triclinic BiMgSbF$_{12}$ (space group P1, no. 1) by vdW-DF2 (remark: doubtful) → hole mass (harmonic mean over directions) 6.890 m_e
SbAlO2S (space group P4mm) by LDA → hole mass (harmonic mean over directions) 0.484 m_e
InGa3S2Te4 (space group P1) by r2SCAN → hole mass (harmonic mean over directions) 0.465 m_e, highest zone-centre vibration of the computed cell 372.9 cm⁻¹, energy of mixing from Ga2STe2 and In2STe2 in the Cc structure 3.565 meV/atom
rhombohedral GaSbO$_3$ (space group R3m, no. 160) by PBEsol (remark: doubtful) → hole mass (harmonic mean over directions) 1.519 m_e
cubic PtNi$_3$Ti$_4$Ge$_4$ (space group P$\bar{4}$3m, no. 215) by PBEsol → hole mass (harmonic mean over directions) 0.787 m_e, shear modulus (Hill average) 81.10 GPa, Young's modulus (Hill average) 208.3 GPa, highest zone-centre vibration of the computed cell 311.4 cm⁻¹, energy of mixing from TiPtGe and TiNiGe in the F-43m structure 18.04 meV/atom, Poisson's ratio (Hill average) 0.284
tetragonal In$_5$P$_2$As$_3$ (space group I$\bar{4}$m2, no. 119) by r²SCAN+D3(BJ)-ATM → hole mass (harmonic mean over directions) 0.094 m_e
tetragonal SnAlCuS$_4$ (space group I$\bar{4}$, no. 82) by r2SCAN → hole mass (harmonic mean over directions) 0.811 m_e
trigonal NiSrSO$_6$ (space group P312, no. 149) by LDA → hole mass (harmonic mean over directions) 2.373 m_e, shear modulus (Hill average) 68.07 GPa, Young's modulus (Hill average) 176.1 GPa, elastic constant C11 292.9 GPa, elastic constant C12 117.4 GPa
AlGaTe3 (space group Cc) by PBEsol → hole mass (harmonic mean over directions) 0.601 m_e, shear modulus (Hill average) 17.02 GPa, Young's modulus (Hill average) 42.15 GPa, highest zone-centre vibration of the computed cell 331.4 cm⁻¹, energy of mixing from Al2Te3 and Ga2Te3 in the Imm2 structure 1.832 meV/atom, Poisson's ratio (Hill average) 0.238
triclinic AuAgRbKCs$_2$P$_2$ (space group P1, no. 1) by PBEsol → hole mass (harmonic mean over directions) 1.422 m_e, shear modulus (Hill average) 9.15 GPa, Young's modulus (Hill average) 24.07 GPa, highest zone-centre vibration of the computed cell 300.5 cm⁻¹, energy of mixing from Cs2KRbAu2P2 and Cs2KRbAg2P2 in the Pm structure -1.792 meV/atom, Poisson's ratio (Hill average) 0.315
rhombohedral InBAl$_3$N$_5$ (space group R3m, no. 160) by PBEsol → hole mass (harmonic mean over directions) 0.683 m_e
monoclinic ThLi$_2$Rb$_2$O$_4$ (space group C2/m, no. 12) by r2SCAN (remark: doubtful) → hole mass (harmonic mean over directions) 3.258 m_e